Calculated properties

Q: What does HSE06 hybrid DFT give for an iron–calcium defect pair (FeGa–CaGa) in beta-gallium sesquioxide (in its lowest form at each charge) (remark: not checked against measurements)?
A: The relaxation volume ΔV_rel of the +1 charge state, Fermi energy at the valence band edge is 8.4 Å3 and the relaxation volume (charge state +1, electron reservoir at the CBM) is 15.8 Å3.

Q: What does r²SCAN+rVV10//rev-vdW-DF2 give for the cyclic fragment cyclo[CH(SiI3)CHCHCHCH] adsorbed at the Mo/Si-terminated (110) facet of tetragonal MoSi2 (remark: the same calculation in rev-vdW-DF2 missed its lab check; some starts fell apart, so it may be short-lived)?
A: The surface binding energy of the adsorbate, E_b (negative if bound) is -2.89 eV and the E_form using HI, SiH4, CH4 and H2 gases as references is 1.60 eV.

Task: estimate the LAK on r²SCAN geometries result for an O atom (bonded to 3 In at 2.05 to 2.09 Å) in non-crystalline In–Ga–Zn oxide with [In]:[Ga]:[Zn] = 3:1:1 (defect-free, quenched sample 5) (remark: such values missed their lab check; a learned potential made the glass).
Answer: C_Q(¹⁷O) 4.38 MHz

Task: estimate the HISS result for a vacancy–magnesium defect pair (VO–MgSi) in α-quartz silicon(IV) oxide (P3_221, no. 154) (net spin 0 μB at charge 0 and 1 μB at charge -1, in a metastable form at charge 0) (remark: it has rearranged away from the named sites; one vibration describes it poorly; such barriers missed their lab check, and real ones can be far lower).
Answer: activation barrier for capture of an electron at charge 0, Marcus model 0.13 eV, classical hole-capture energy barrier from the crossing of the configuration-coordinate curves, initial charge -1 1.29 eV and non-radiative hole-capture barrier by Marcus theory, starting from charge state -1 0.38 eV